First-principles data

Si(001)-(2×1):H surface (termination intact outside the sites involved), band of the Ge-H stretch of GeH bonded to three Si (one mode per cell) at the reacting site before the step I* + H* → HI(g) (at facing atoms of two dimer rows (Si-I and Ge-H)), 2.4 nm² cell by r2SCAN+rVV10 -> average length of the bonds undergoing the stretching vibration 1.536 Å, Cartesian spring constant between the bonded atoms along the internuclear axis 15.3 eV/Å²
α-cristobalite SiO₂(101) surface with 4.9 single silanol groups per nm², band of the Si-O stretch of OH bonded to Hf and Si (mixed with the motion of the slab's own bonds; one mode per cell) at the reacting site after the step O-HfCl3* + H2S → O-HfCl2(SH)* + HCl (earlier: HfCl4 binds at O-H and loses Cl as HCl), 1.6 nm² cell by rev-vdW-DF2 (remark: the product may have lower forms) -> average length of the bonds undergoing the stretching vibration 1.690 Å